Simulation summary

At the DFT-PBEsol level, HfO2 (Pca2₁) doped with Ti at 6.25% of the cation sublattice (biaxially strained (-2%) (001) film, single Hf30Ti2O64 SQS, coherent polarization reversal by exchange of the polar and nonpolar spacer layers) (remark: not checked against measurements) shows a switching barrier Eb of 83.5 meV per formula unit, an energy difference between the reversed and initial states at fixed dopant positions of 0.0 meV per formula unit and a spontaneous polarisation along c, taken as half the switched charge of 61.6 μC/cm².
According to DFT-PBEsol, Hf0.5Zr0.5O2 (Pca2₁) doped with Ti at 6.25% of the cation sublattice ((111) epitaxial film, 0% biaxial strain, alloy modeled by one Hf15Zr15Ti2O64 SQS, polarization reversal of 32 formula units along the lowest path found without constraints) (remark: not checked against measurements) has a switching barrier Eb of 46.4 meV per formula unit.